Relaxed structures from a DFT study of the 180° domain wall on (010) in polar orthorhombic (Pca21) Hf0.964Si0.036O2

They can include metastable forms and reference structures, such as a clean host or a free molecule. Learned potentials proposed many of the starting structures, and made any amorphous part.

The alloy with the wall at one place (Hf54O112Si2), relaxed in r2SCAN+rVV10:
168
Lattice="5.0315 5.2537 0.0018 -5.0315 5.2537 -0.0004 0.0071 0.0051 34.9028" pbc="T T T"
O -1.261 1.358 0.222
O -3.766 6.51 0.211
O 1.264 6.496 0.237
O -1.252 6.617 0.21
Hf -2.456 5.067 1.115
Hf 0.057 2.791 1.156
Hf 2.553 5.049 1.236
Hf 0.02 8.059 1.151
O -3.212 3.376 2.146
O -0.62 4.575 2.074
O -0.589 9.888 2.075
O 1.936 3.254 2.391
O -0.752 1.973 2.783
O 1.781 5.97 2.841
O -2.989 6.025 2.854
O -0.781 7.286 2.87
Hf 0.129 0.335 3.718
Si -2.343 7.57 3.686
Hf -0.047 5.452 3.804
Hf 2.495 7.72 3.809
O 3.425 3.61 4.689
O 1.336 1.797 4.816
O -1.36 3.82 4.765
O -3.929 4.164 4.809
O 1.007 4.328 5.018
O -1.343 6.439 5.097
O 3.841 6.414 5.126
O 1.234 6.81 5.151
Hf 0.021 2.831 6.091
Hf 2.465 5.128 6.11
Hf -0.162 8.059 6.062
Hf -2.551 5.059 6.152
O 4.242 4.531 7.067
O 1.689 8.608 7.119
O 1.738 3.373 7.156
O -0.844 4.522 7.156
O -3.387 6.031 7.698
O -0.81 1.928 7.774
O 1.719 5.968 7.803
O -0.816 7.158 7.769
Hf -0.1 0.188 8.757
Hf -0.07 5.435 8.792
Hf -2.594 7.727 8.792
Hf 2.437 7.734 8.761
O 3.695 3.862 9.745
O -3.854 4.065 9.75
O -1.339 3.854 9.773
O 1.177 4.049 9.776
O 1.182 1.41 10.13
O -1.331 6.484 10.152
O 3.702 6.484 10.155
O 1.184 6.682 10.154
Hf -0.076 2.805 11.115
Hf -2.593 5.09 11.114
Hf 2.442 5.102 11.117
Hf -0.073 8.071 11.112
O 1.759 3.325 12.099
O -0.763 4.57 12.107
O 4.269 4.576 12.1
O 1.75 8.585 12.104
O -0.765 1.949 12.826
O -3.282 5.957 12.821
O 1.755 5.955 12.827
O -0.759 7.204 12.821
Hf -0.079 0.186 13.798
Hf -0.078 5.439 13.797
Hf -2.592 7.72 13.795
Hf 2.437 7.721 13.801
O -1.339 3.871 14.763
O 3.693 3.872 14.76
O -3.854 4.034 14.761
O 1.177 4.034 14.76
O 1.183 1.404 15.176
O -1.333 6.5 15.175
O 3.699 6.501 15.179
O 1.183 6.66 15.178
Hf -0.073 2.815 16.123
Hf -2.589 5.091 16.123
Hf 2.442 5.09 16.124
Hf -0.074 8.069 16.124
O 1.786 3.311 17.087
O -0.73 4.594 17.088
O 4.301 4.593 17.088
O 1.784 8.567 17.092
O -0.737 1.972 17.858
O -3.253 5.935 17.859
O 1.78 5.935 17.86
O -0.737 7.224 17.858
Hf -0.093 0.196 18.808
Hf -0.092 5.447 18.808
Hf -2.609 7.71 18.809
Hf 2.424 7.713 18.811
O 1.129 3.891 19.74
O -1.388 4.012 19.742
O 3.645 4.012 19.744
O 1.126 9.149 19.748
O 1.157 1.385 20.198
O -1.357 6.52 20.194
O 3.673 6.518 20.195
O 1.158 6.643 20.194
Hf -0.141 2.82 21.118
Hf -2.651 5.083 21.114
Hf 2.373 5.087 21.11
Hf -0.139 8.074 21.109
O -2.01 3.308 22.084
O 3.031 3.32 22.084
O 0.504 4.601 22.069
O 0.525 9.834 22.105
O 0.497 1.966 22.848
O -2.024 5.942 22.84
O 3.008 5.948 22.843
O 0.489 7.23 22.851
Hf -0.165 5.443 23.798
Hf 4.854 5.445 23.795
Hf -2.669 7.716 23.796
Hf 2.325 7.719 23.805
O 1.097 3.867 24.738
O -1.434 4.044 24.75
O 3.613 4.049 24.771
O 1.068 9.107 24.869
O 1.092 1.225 25.176
O 1.099 6.463 25.168
O -1.407 6.674 25.158
O 3.605 6.672 25.153
Hf -0.165 2.806 26.083
Hf -2.693 5.084 26.139
Hf 2.378 5.084 26.123
Hf -0.174 8.049 26.202
O -1.961 3.329 27.071
O 3.016 3.268 27.075
O 0.618 4.485 27.129
O 0.511 9.865 27.377
O -1.82 5.938 27.716
O 0.412 1.847 27.809
O 3.24 5.864 27.817
O 0.686 7.141 27.774
Si -0.247 0.301 28.643
Hf -2.734 7.553 28.694
Hf -0.065 5.412 28.773
Hf 2.482 7.681 28.774
O 4.026 4.269 29.647
O -1.246 4.062 29.731
O 1.317 3.719 29.785
O -3.936 6.081 29.779
O 1.414 8.807 29.975
O -1.26 1.44 30.072
O 1.193 6.325 30.118
O -1.411 6.712 30.091
Hf 2.589 5.073 31.025
Hf -0.065 2.829 31.126
Hf -2.632 5.042 31.059
Hf -0.041 8.014 31.072
O 3.19 3.33 32.006
O -1.798 3.339 32.091
O 0.723 4.532 32.094
O 0.644 9.793 32.089
O 0.753 1.879 32.707
O -1.807 5.934 32.766
O 3.219 5.954 32.758
O 0.689 7.186 32.787
Hf 0.033 5.421 33.747
Hf -2.479 7.684 33.716
Hf 0.002 0.164 33.768
Hf 2.521 7.682 33.766
O -1.202 3.861 34.683
O -3.727 3.989 34.683
O -1.215 9.115 34.679
O 1.334 3.971 34.781

The alloy with the wall at one place (Hf54O112Si2), relaxed in r2SCAN+rVV10:
168
Lattice="5.0315 5.2537 -0.0008 -5.0315 5.2537 0.0015 -0.0082 0.0027 34.8987" pbc="T T T"
O -1.199 1.38 0.254
O -3.715 6.513 0.25
O 1.315 6.514 0.25
O -1.199 6.638 0.25
Hf 0.099 2.815 1.173
Hf -2.414 5.081 1.166
Hf 2.61 5.078 1.169
Hf 0.098 8.069 1.165
O -3.072 3.315 2.14
O 1.969 3.303 2.139
O -0.545 4.595 2.124
O -0.566 9.829 2.16
O -0.539 1.96 2.903
O -3.049 5.942 2.898
O 1.982 5.937 2.896
O -0.53 7.225 2.907
Hf 0.136 0.187 3.849
Hf 0.123 5.438 3.854
Hf -2.366 7.714 3.86
Hf 2.627 7.71 3.851
O -1.138 3.861 4.793
O -3.654 4.044 4.827
O 1.392 4.038 4.804
O -1.109 9.103 4.924
O -1.134 1.22 5.232
O -1.141 6.459 5.223
O -3.647 6.666 5.207
O 1.365 6.669 5.215
Hf 0.123 2.8 6.139
Hf -2.419 5.08 6.178
Hf 2.652 5.078 6.195
Hf 0.132 8.045 6.257
O -3.058 3.264 7.131
O 1.923 3.32 7.122
O -0.656 4.481 7.18
O -0.553 9.86 7.436
O 1.778 5.929 7.773
O -0.726 7.135 7.828
O -0.455 1.841 7.867
O -3.28 5.859 7.872
Si 0.209 0.3 8.703
Hf 2.687 7.545 8.746
Hf 0.017 5.406 8.829
Hf -2.52 7.679 8.83
O -4.073 4.269 9.713
O -1.363 3.723 9.822
O 1.207 4.052 9.775
O 3.898 6.085 9.847
O -1.45 8.807 10.032
O 1.219 1.435 10.122
O 1.363 6.703 10.143
O -1.238 6.331 10.171
Hf 2.581 5.035 11.106
Hf -2.626 5.072 11.086
Hf 0.002 8.009 11.132
Hf 0.009 2.821 11.167
O 1.744 3.329 12.146
O -0.733 4.55 12.105
O 1.808 8.578 12.053
O 4.307 4.505 12.182
O -0.798 1.863 12.743
O -3.274 5.947 12.82
O 1.774 5.924 12.81
O -0.732 7.186 12.854
Hf -0.076 0.163 13.832
Hf -0.047 5.408 13.786
Hf -2.571 7.685 13.808
Hf 2.442 7.67 13.777
O -1.354 3.97 14.711
O 1.15 9.115 14.708
O 1.168 3.859 14.76
O 3.648 3.982 14.857
O 1.195 1.364 15.166
O -1.32 6.491 15.193
O 3.707 6.52 15.164
O 1.204 6.616 15.175
Hf -0.08 2.812 16.107
Hf -2.622 5.056 16.067
Hf -0.11 8.039 16.111
Hf 2.406 5.066 16.191
O 0.527 4.638 17.041
O 0.568 9.826 17.019
O -1.877 3.378 17.098
O 3.039 3.254 17.349
O 0.699 7.227 17.738
O 0.721 2.034 17.826
O -2.107 6.02 17.814
O 3.204 5.978 17.786
Si -2.746 7.572 18.638
Hf -0.192 5.593 18.678
Hf -0.005 0.196 18.753
Hf 2.483 7.721 18.765
O 1.55 3.608 19.646
O 1.302 9.075 19.717
O -1.162 4.161 19.763
O -1.397 7.051 19.773
O 3.968 4.33 19.969
O -1.293 1.554 20.106
O -3.75 6.436 20.057
O 1.134 6.417 20.079
Hf 0.105 2.804 21.017
Hf -0.079 8.086 21.045
Hf -2.539 5.06 21.107
Hf 2.509 5.126 21.063
O 0.73 4.531 22.02
O -1.75 3.353 22.07
O -4.246 4.522 22.11
O -1.795 8.626 22.112
O 0.757 1.905 22.725
O -1.705 6.03 22.655
O 0.75 7.182 22.728
O 3.253 5.967 22.757
Hf 0.012 0.181 23.747
Hf 0.042 5.442 23.711
Hf -2.496 7.727 23.748
Hf 2.536 7.733 23.712
O 1.279 3.862 24.699
O 3.797 4.049 24.731
O -1.235 4.065 24.704
O 1.281 9.108 24.726
O -1.242 1.428 25.108
O -3.758 6.484 25.108
O 1.271 6.483 25.107
O -1.24 6.663 25.084
Hf 0.015 2.817 26.066
Hf -2.496 5.09 26.068
Hf 2.532 5.102 26.072
Hf 0.018 8.058 26.069
O -1.807 3.331 27.056
O -4.326 4.57 27.062
O 0.705 4.575 27.055
O -1.817 8.579 27.056
O 0.701 1.95 27.775
O -1.808 5.957 27.776
O 3.219 5.955 27.78
O 0.707 7.202 27.781
Hf 0.021 0.185 28.751
Hf 0.021 5.44 28.752
Hf -2.497 7.719 28.751
Hf 2.536 7.721 28.752
O 1.281 3.872 29.715
O -1.235 4.034 29.715
O 3.796 4.033 29.715
O 1.281 9.124 29.717
O -1.241 1.405 30.132
O -3.757 6.5 30.131
O 1.275 6.5 30.132
O -1.241 6.658 30.13
Hf 0.016 2.815 31.077
Hf -2.5 5.09 31.078
Hf 2.532 5.09 31.077
Hf 0.016 8.068 31.078
O -1.843 3.312 32.042
O -4.359 4.593 32.043
O 0.673 4.593 32.042
O -1.843 8.566 32.045
O 0.68 1.971 32.812
O -1.837 5.935 32.814
O 3.196 5.935 32.813
O 0.679 7.224 32.813
Hf 0.035 0.195 33.763
Hf 0.034 5.447 33.763
Hf -2.482 7.713 33.765
Hf 2.552 7.71 33.763
O -1.178 3.889 34.694
O -3.694 4.01 34.698
O 1.338 4.009 34.696
O -1.176 9.147 34.701

The alloy with the wall at one place (Hf54O112Si2), relaxed in r2SCAN+rVV10:
168
Lattice="5.0315 5.2537 0 -5.0315 5.2537 0 -0.016 0.005 34.8987" pbc="T T T"
O -3.668 6.498 0.25
O -1.152 1.364 0.252
O 1.364 6.494 0.251
O -1.152 6.622 0.252
Hf 0.147 2.797 1.169
Hf -2.367 5.065 1.168
Hf 2.662 5.056 1.162
Hf 0.149 8.05 1.168
O -3.002 3.283 2.122
O 2.017 3.286 2.144
O -0.491 4.579 2.121
O -0.509 9.813 2.154
O -0.487 1.935 2.898
O -2.993 5.923 2.904
O 2.041 5.908 2.902
O -0.468 7.21 2.913
Hf 0.19 5.407 3.847
Hf 2.684 7.678 3.842
Hf -4.854 5.424 3.853
Hf -2.321 7.704 3.868
O -1.068 3.826 4.776
O -3.601 3.991 4.767
O 1.44 4.011 4.824
O -1.069 9.105 4.918
O -1.081 1.213 5.246
O -1.072 6.452 5.213
O -3.596 6.632 5.215
O 1.431 6.617 5.237
Hf -2.323 5.024 6.088
Hf 0.17 2.764 6.196
Hf 2.687 5.095 6.22
Hf 0.197 8.032 6.228
O -2.925 3.225 7.051
O 2.028 3.295 7.102
O -0.518 4.501 7.13
O -0.325 9.861 7.305
O -3.047 5.862 7.816
O 1.888 5.902 7.893
O -0.625 7.19 7.868
O -0.388 1.738 7.957
Si -4.541 5.502 8.518
Hf -0.038 5.448 8.86
Hf 2.538 7.646 8.865
Hf -2.508 7.757 8.868
O 1.099 9.282 9.521
O 1.143 3.856 9.743
O -1.368 4.019 9.718
O 3.616 3.967 9.798
O 1.084 1.238 9.963
O -1.361 6.527 10.217
O 1.152 6.701 10.16
O 3.61 6.604 10.316
Hf -0.144 2.767 11.074
Hf -2.643 5.088 11.103
Hf 2.423 5.093 11.1
Hf -0.117 8.161 11.058
O 0.532 4.585 12.046
O 0.558 9.854 12.049
O -2 3.334 12.05
O 3.108 3.358 12.141
O 0.564 1.928 12.764
O -1.998 5.947 12.822
O 0.513 7.226 12.8
O 3.03 5.927 12.863
Hf -0.125 5.452 13.744
Hf -0.17 0.183 13.789
Hf -2.655 7.717 13.783
Hf 2.36 7.717 13.771
O 1.124 3.852 14.742
O -1.391 4.044 14.712
O 1.103 9.12 14.726
O 3.616 4.061 14.868
O 1.109 1.23 15.121
O -1.385 1.452 15.143
O 1.133 6.487 15.131
O -1.398 6.686 15.156
Hf -0.106 2.824 16.102
Hf -2.647 5.1 16.056
Hf -0.15 8.074 16.126
Hf 2.367 5.12 16.178
O -1.861 3.424 17.109
O 0.54 4.631 17.057
O 0.6 9.822 17.056
O 3.071 3.295 17.362
O 3.246 6.015 17.747
O 0.74 7.213 17.692
O 0.766 2.037 17.793
O -2.063 6.058 17.783
Si -2.721 7.6 18.62
Hf -0.184 5.602 18.671
Hf 2.491 7.741 18.749
Hf 0.002 0.216 18.753
O 1.562 3.615 19.642
O 1.313 9.078 19.721
O -1.149 4.181 19.767
O -1.383 7.073 19.76
O 3.981 4.347 19.973
O -1.283 1.573 20.09
O -3.739 6.441 20.054
O 1.144 6.425 20.066
Hf 0.119 2.81 21.013
Hf -0.067 8.093 21.043
Hf -2.531 5.066 21.106
Hf 2.518 5.139 21.059
O 0.747 4.535 22.018
O -1.732 3.359 22.07
O -4.231 4.522 22.113
O -1.784 8.633 22.107
O 0.775 1.909 22.722
O -1.685 6.034 22.651
O 0.771 7.183 22.723
O 3.275 5.972 22.752
Hf 0.031 0.184 23.746
Hf 0.061 5.444 23.709
Hf -2.476 7.729 23.742
Hf 2.556 7.735 23.709
O 1.301 3.863 24.697
O 3.82 4.049 24.729
O -1.212 4.065 24.703
O 1.303 9.108 24.726
O -1.221 1.429 25.106
O -3.736 6.484 25.105
O 1.294 6.482 25.104
O -1.218 6.664 25.081
Hf 0.04 2.815 26.065
Hf -2.472 5.089 26.066
Hf 2.556 5.101 26.069
Hf 0.043 8.056 26.068
O -1.78 3.329 27.055
O -4.298 4.566 27.061
O 0.733 4.571 27.054
O -1.79 8.576 27.052
O 0.731 1.946 27.774
O 3.25 5.949 27.779
O -1.776 5.952 27.774
O 0.737 7.198 27.779
Hf -2.464 7.713 28.748
Hf 0.053 0.179 28.75
Hf 0.053 5.434 28.752
Hf 2.569 7.714 28.751
O 1.315 3.864 29.714
O -1.2 4.026 29.715
O 3.832 4.025 29.714
O 1.316 9.117 29.716
O -1.207 1.398 30.131
O -3.722 6.491 30.128
O 1.31 6.492 30.131
O -1.206 6.65 30.13
Hf 0.053 2.804 31.077
Hf -2.463 5.081 31.076
Hf 2.57 5.081 31.076
Hf 0.053 8.058 31.078
O -1.804 3.301 32.042
O -4.319 4.581 32.042
O 0.714 4.581 32.043
O -1.803 8.556 32.043
O 0.723 1.958 32.812
O -1.793 5.921 32.813
O 3.238 5.922 32.813
O 0.72 7.213 32.815
Hf 0.081 0.181 33.763
Hf 0.079 5.432 33.764
Hf -2.435 7.696 33.761
Hf 2.595 7.697 33.763
O -1.138 3.876 34.692
O -3.656 3.999 34.697
O 1.377 3.993 34.696
O -1.137 9.132 34.699

The alloy with the wall at one place (Hf54O112Si2), relaxed in r2SCAN+rVV10:
168
Lattice="5.0315 5.2537 0 -5.0315 5.2537 0 -0.016 0.005 34.8987" pbc="T T T"
O -3.795 6.518 0.248
O 1.235 6.52 0.249
O -1.281 1.391 0.255
O -1.281 6.649 0.251
Hf 0.028 2.822 1.161
Hf -2.486 5.085 1.15
Hf 2.538 5.082 1.156
Hf 0.027 8.076 1.152
O -3.134 3.318 2.135
O 1.907 3.305 2.132
O -0.61 4.598 2.118
O -0.629 9.833 2.153
O -0.582 1.961 2.897
O -3.096 5.944 2.889
O 1.934 5.94 2.888
O -0.576 7.222 2.899
Hf 0.099 0.182 3.835
Hf 0.083 5.435 3.836
Hf -2.405 7.711 3.84
Hf 2.591 7.712 3.835
O -1.17 3.859 4.787
O -3.684 4.043 4.819
O 1.361 4.035 4.792
O -1.139 9.094 4.907
O -1.161 1.214 5.22
O -1.168 6.454 5.214
O -3.671 6.661 5.201
O 1.339 6.66 5.204
Hf 0.106 2.797 6.12
Hf -2.439 5.073 6.168
Hf 2.625 5.069 6.164
Hf 0.115 8.037 6.235
O -3.07 3.258 7.12
O 1.904 3.322 7.125
O -0.673 4.471 7.179
O -0.557 9.832 7.407
O -0.447 1.823 7.833
O 1.803 5.932 7.759
O -0.718 7.12 7.813
O -3.288 5.858 7.873
Si 0.2 0.252 8.653
Hf 2.729 7.553 8.723
Hf 0.062 5.395 8.804
Hf -2.496 7.669 8.821
O -4.042 4.279 9.692
O -1.316 3.701 9.832
O 1.254 4.073 9.794
O 3.954 6.05 9.8
O -1.424 8.773 10.045
O 1.432 6.713 10.129
O 1.309 1.477 10.187
O -1.171 6.302 10.152
Hf 2.656 5.044 11.096
Hf -2.58 5.081 11.072
Hf 0.062 7.993 11.118
Hf 0.083 2.846 11.176
O -3.187 3.339 12.057
O 1.762 3.397 12.235
O -0.722 4.532 12.153
O -0.65 9.758 12.156
O -0.739 1.835 12.701
O 1.852 5.947 12.784
O -3.203 5.982 12.791
O -0.655 7.148 12.812
Hf 2.561 7.69 13.743
Hf 0.049 0.16 13.785
Hf 0.104 5.37 13.786
Hf -2.437 7.681 13.81
O -3.686 4.026 14.689
O -1.169 3.779 14.757
O -1.183 9.088 14.755
O 1.357 4.014 14.933
O -1.176 6.432 15.127
O 3.84 6.468 15.148
O 1.345 6.663 15.139
O -3.693 6.638 15.188
Hf 0.107 8.074 16.042
Hf -2.42 5.025 16.072
Hf 0.06 2.746 16.163
Hf 2.643 5.08 16.212
O -3.132 3.328 17.044
O -0.578 4.545 17.051
O -0.533 9.855 17.051
O 2.06 3.19 17.349
O -0.684 7.198 17.704
O -0.739 1.959 17.824
O 1.826 5.942 17.834
O -3.049 5.969 17.84
Si -2.222 7.332 18.331
Hf -0.014 5.355 18.814
Hf 2.402 7.736 18.834
Hf -0.105 0.258 18.874
O -1.421 4.094 19.707
O 1.114 9.147 19.682
O 1.085 3.959 19.783
O 3.68 4.17 19.759
O -1.577 6.741 19.836
O 1.03 6.656 20.148
O 1.017 1.3 20.249
O 3.573 6.634 20.168
Hf -0.125 2.853 21.078
Hf 2.345 5.1 21.063
Hf -2.716 5.153 21.059
Hf -0.222 8.142 21.052
O -2.008 3.369 22.034
O 3.018 3.363 22.052
O 0.523 4.603 22.095
O 0.525 9.839 22.06
O -1.956 6.027 22.709
O 0.508 1.996 22.825
O 3.023 5.974 22.805
O 0.5 7.262 22.785
Hf 2.355 7.756 23.72
Hf -0.167 0.226 23.755
Hf 2.353 2.504 23.761
Hf -0.147 5.492 23.753
O 1.119 3.906 24.732
O -1.403 4.077 24.707
O 3.629 4.063 24.721
O 1.114 9.16 24.719
O 1.111 1.268 25.133
O 1.106 6.532 25.134
O -1.419 6.698 25.117
O 3.622 6.699 25.133
Hf -0.143 2.842 26.073
Hf -2.655 5.12 26.072
Hf 2.375 5.13 26.075
Hf -0.137 8.095 26.072
O -1.967 3.358 27.06
O 3.065 3.36 27.061
O 0.547 4.605 27.063
O 0.549 9.854 27.062
O 0.552 1.983 27.791
O -1.96 5.976 27.79
O 3.069 5.974 27.797
O 0.554 7.238 27.794
Hf -0.114 0.213 28.755
Hf -0.115 5.468 28.756
Hf -2.629 7.741 28.751
Hf 2.402 7.741 28.755
O 1.158 3.898 29.719
O -1.357 4.052 29.718
O 3.675 4.051 29.72
O 1.158 9.152 29.719
O 1.149 1.267 30.137
O -1.367 1.426 30.14
O 1.15 6.522 30.139
O -1.368 6.681 30.139
Hf -0.099 2.833 31.076
Hf -2.616 5.111 31.075
Hf 2.416 5.11 31.074
Hf -0.099 8.086 31.077
O -1.952 3.331 32.043
O 3.08 3.332 32.045
O 0.566 4.607 32.044
O 0.566 9.86 32.045
O 0.579 1.989 32.815
O -1.935 5.945 32.816
O 3.097 5.945 32.816
O 0.579 7.242 32.816
Hf -0.054 0.209 33.76
Hf -0.055 5.461 33.759
Hf -2.571 7.722 33.758
Hf 2.463 7.719 33.757
O -1.267 3.899 34.688
O -3.784 4.022 34.695
O 1.248 4.021 34.693
O -1.265 9.157 34.695

The alloy with the wall at one place (Hf54O112Si2), relaxed in r2SCAN+rVV10:
168
Lattice="5.0315 5.2537 0 -5.0315 5.2537 0 -0.016 0.005 34.8987" pbc="T T T"
O -3.804 6.508 0.246
O 1.227 6.51 0.247
O -1.288 6.636 0.247
O -1.288 1.378 0.251
Hf 0.017 2.813 1.163
Hf -2.497 5.077 1.156
Hf 2.527 5.074 1.161
Hf 0.016 8.067 1.155
O -3.148 3.312 2.134
O 1.893 3.299 2.132
O -0.622 4.593 2.118
O -0.641 9.827 2.152
O -0.602 1.957 2.897
O -3.115 5.941 2.889
O 1.916 5.936 2.888
O -0.596 7.219 2.898
Hf 0.077 0.181 3.839
Hf 0.062 5.434 3.841
Hf -2.425 7.71 3.846
Hf 2.571 7.711 3.841
O -1.192 3.86 4.789
O -3.705 4.045 4.822
O 1.34 4.037 4.795
O -1.162 9.096 4.91
O 1.335 1.41 5.202
O -1.192 6.455 5.214
O 3.847 6.47 5.222
O 1.314 6.664 5.203
Hf 0.081 2.803 6.126
Hf -2.467 5.08 6.178
Hf 2.601 5.074 6.176
Hf 0.089 8.039 6.241
O -3.103 3.268 7.125
O 1.872 3.33 7.129
O -0.703 4.478 7.183
O -0.591 9.842 7.412
O -0.481 1.832 7.838
O 1.762 5.944 7.758
O -0.759 7.132 7.814
O -3.322 5.867 7.877
Si 0.163 0.268 8.662
Hf 2.693 7.561 8.731
Hf 0.021 5.409 8.811
Hf -2.534 7.684 8.834
O -4.089 4.298 9.705
O -1.363 3.714 9.838
O 1.212 4.092 9.799
O 3.907 6.062 9.803
O 1.386 6.735 10.131
O -1.469 8.793 10.057
O 1.259 1.492 10.186
O -1.217 6.32 10.153
Hf -2.626 5.101 11.084
Hf 2.607 5.068 11.112
Hf 0.018 8.014 11.125
Hf 0.032 2.861 11.188
O 1.784 8.626 12.079
O 1.709 3.421 12.237
O 4.312 4.512 12.186
O -0.773 4.554 12.153
O -0.804 1.85 12.693
O -3.254 6.003 12.798
O 1.782 5.986 12.784
O -0.722 7.169 12.811
Hf 0.005 0.17 13.805
Hf 0.041 5.414 13.78
Hf -2.48 7.72 13.811
Hf 2.504 7.721 13.77
O -3.751 4.051 14.747
O -1.219 3.815 14.761
O -1.236 9.081 14.814
O 1.307 4.08 14.908
O 3.783 6.479 15.123
O 1.286 1.441 15.173
O -1.223 6.458 15.15
O 1.282 6.714 15.157
Hf 0.042 2.825 16.147
Hf -2.478 5.089 16.09
Hf 0.009 8.057 16.146
Hf 2.567 5.125 16.207
O -3.268 3.417 17.146
O -0.7 4.563 17.096
O 4.402 4.629 17.09
O 1.87 3.311 17.391
O -0.826 1.94 17.711
O 1.687 6.028 17.768
O -3.06 6.065 17.796
O -0.865 7.279 17.835
Si -2.404 7.627 18.63
Hf 0.118 0.335 18.698
Hf -0.076 5.465 18.796
Hf 2.475 7.741 18.778
O 3.419 3.612 19.662
O -1.357 3.819 19.742
O 1.334 1.823 19.774
O -3.928 4.174 19.792
O 1.008 4.346 19.995
O -1.32 6.425 20.14
O 3.84 6.43 20.101
O 1.237 6.817 20.123
Hf -0.159 8.057 21.042
Hf 0.034 2.843 21.069
Hf -2.531 5.041 21.141
Hf 2.481 5.125 21.085
O 4.285 4.55 22.021
O 1.792 3.343 22.102
O -0.799 4.528 22.127
O 1.739 8.574 22.074
O -3.333 6.003 22.715
O -0.762 1.941 22.78
O 1.762 5.94 22.809
O -0.761 7.182 22.791
Hf -0.094 0.194 23.738
Hf 2.441 7.719 23.742
Hf -0.068 5.443 23.78
Hf -2.589 7.716 23.774
O 1.153 3.891 24.719
O -1.362 4.005 24.721
O 3.667 4.004 24.691
O 1.153 9.161 24.696
O 1.181 1.371 25.126
O 3.702 6.509 25.149
O -1.332 6.513 25.154
O 1.186 6.646 25.154
Hf -0.114 2.809 26.069
Hf -2.628 5.079 26.073
Hf 2.408 5.085 26.072
Hf -0.103 8.077 26.067
O -1.976 3.304 27.041
O 3.059 3.307 27.03
O 0.54 4.591 27.039
O 0.541 9.845 27.038
O 0.541 1.965 27.804
O -1.982 5.929 27.811
O 3.052 5.929 27.811
O 0.534 7.224 27.808
Hf -0.109 0.189 28.758
Hf -0.111 5.442 28.754
Hf -2.624 7.711 28.753
Hf 2.404 7.71 28.758
O 1.162 3.877 29.71
O -1.355 4.021 29.711
O 3.677 4.021 29.709
O 1.161 9.133 29.711
O 1.155 1.249 30.138
O 1.155 6.502 30.139
O -1.362 6.652 30.14
O 3.672 6.65 30.139
Hf -0.097 2.813 31.074
Hf -2.613 5.088 31.075
Hf 2.418 5.087 31.074
Hf -0.097 8.066 31.075
O -1.954 3.31 32.038
O 3.079 3.311 32.04
O 0.563 4.59 32.039
O 0.562 9.844 32.039
O 0.575 1.972 32.813
O -1.941 5.928 32.814
O 3.091 5.928 32.813
O 0.575 7.225 32.814
Hf -0.06 0.194 33.759
Hf -0.061 5.446 33.759
Hf -2.577 7.708 33.76
Hf 2.457 7.705 33.759
O -1.275 3.886 34.688
O -3.791 4.011 34.692
O 1.241 4.01 34.69
O -1.273 9.145 34.694
